LDA run on trigonal GaAlAsSb (space group P3m1) finished: length of lattice vector a = 4.120 Å, c-axis length = 6.801 Å, mass density = 4.873 g/cc, average nearest-neighbor distance = 2.491 Å, shortest interatomic distance = 2.454 Å
PET-MAD-S 1.6 (machine-learned potential) run on LiCuO (space group I4/mmm), Zn substituting for Li, 1 in 12 finished: ΔE_sub = 2.16 eV
MACE-MPA-0 (machine-learned potential) run on α-cristobalite-like CO2 (space group P4_12_12), (100) surface, 8.2 Å thick finished: specific surface energy = -0.61 J m-2
TPSS run on TaRuSb (space group F-43m), Mn substituting for Ru, 1 in 8 finished: total spin magnetic moment of the cell = 1 μB, maximum local spin moment = 0.963 μB